First-principles data

formula; theory; smallest bond length between Ni of the adsorbate and Si of the surface [Å]; shortest Ni(adsorbate)–Ni(surface) bond length [Å]; smallest bond length between C of the adsorbate and Si of the surface [Å]; smallest bond length between N of the adsorbate and Si of the surface [Å]; max. C-N bond length (adsorbate) [Å]; internal C-C bond length of the adsorbate [Å]
Ni(CH3NC(CH3)NCH2)* on Ni/Si-terminated NiSi(111); rev-vdW-DF2; 2.20; 2.57; 1.95; 1.82; 1.47; 1.50